Computed values

formula & symmetry & system & method & computed energy band gap [eV] & experiment \\
\hline
(100)-oriented Sc4SiSe3 surface & I4/mmm & 10.8 Å slab & HSE06 & 0.00 & - \\
BaSr7Pb2Te10 & Amm2 & - & HSE12s & 1.83 & - \\
In2PSb & - & (110) film, about 9 Å thick & HSE06 & 1.60 & - \\
Pb6TeSe3Br4 & P1 & - & r2SCAN & 1.46 & - \\
(010)-oriented ScHf5C6 surface & C2/m & 14.7 Å slab & HSE12s & 0.00 & - \\
(010)-oriented Sr2LuNbO6 double perovskite surface & - & 11.6 Å slab & HISS & 5.25 & - \\
(100)-oriented melilite-type Be2Y2SiO7 surface & - & 3.6 Å slab & HISS & 6.00 & - \\
(110)-oriented Zr2Ti2CrN5 surface & I4/mmm & 6.6 Å slab & r2SCAN & 0.00 & - \\
NpPt & Cmcm & - & HSE06 & 0.00 & - \\
Nb4SeS7 & P3m1 & - & r2SCAN-L & 0.00 & - \\
Au8Sb & - & (110) film, about 13 Å thick & PBEsol & 0.00 & - \\
BeAg2SnTe2S2 & C2 & - & PBEsol & 0.30 & - \\
Au3Ga2Al & - & (001)-oriented film, ~10 Å slab cut parallel to the {001} planes of the tetragonal parent structure & HSE06 & 0.00 & - \\
(100)-oriented SrZn3 surface & Pmmn & 6.4 Å slab & r2SCAN & 0.00 & - \\
(11-20)-oriented Hf4C2AsTe surface & P-6m2 & 8.6 Å slab & HSE12s & 0.00 & - \\
(10-11)-oriented Mn3Ga4 surface & R-3m & 7.1 Å slab & HISS & 0.00 & - \\
(100)-oriented Mn3Si surface & Pmmn & 4.1 Å slab & HISS & 0.00 & bulk Mn3Si (Fm-3m): band gap = 0 eV (metallic, no gap) \\
(100)-oriented InPO4 surface & I-4 & 7.8 Å slab & r2SCAN & 4.03 & bulk InPO4 (orthorhombic, Cmcm): band gap = 4.5 eV \\
As2S2Se & P21/c & 2D form, 2-layer & HSE06+D3 & 2.61 & bulk As2S2Se (amorphous): optical gap = 1.79 eV (298 K, glass; edge at 15% transmission, 0.178 cm thick (absorption about 8 cm-1), optical transmission) \\
NbIr2Cu & - & (100)-oriented film, ~8 Å thick ({110} of the parent tetragonal lattice), outermost Cu replaced by Ag & WC & 0.00 & - \\
Ir3TeS & R3 & - & MS2 & 0.00 & - \\
B31 NiSi & - & - & PBEsol+DMFT & 0.00 & band gap = 0 eV (metallic, no gap) \\
(010)-oriented CsZnInP2 surface & C2/m & 8.3 Å slab & HSE06 & 1.32 & - \\
BaZrNb2O8 & P-3m1 & - & HSE06 & 5.72 & - \\
(100)-oriented Ba2SnBi2 surface & Cmc21 & 9.4 Å slab & HISS & 0.82 & - \\
ScNaNb2O7 & C2 & - & LDA+U & 3.77 & - \\
(010)-oriented CaWO4 surface & P2/c & 5.8 Å slab & HSE12+SOC & 6.54 & - \\
Fe2Te & P-3m1 & - & HSE12s & 0.00 & - \\
Na2MgZrSe4 & P2/m & - & HSE06 & 1.50 & - \\
(11-20)-oriented ZrNbCAs surface & P-3m1 & 6.7 Å slab & HSE06 & 0.00 & - \\
Hg2Zn3Te5 & Cm & - & HSE06 & 1.09 & - \\
BeCdSe2 & Pna21 & - & HSE06 & 2.83 & - \\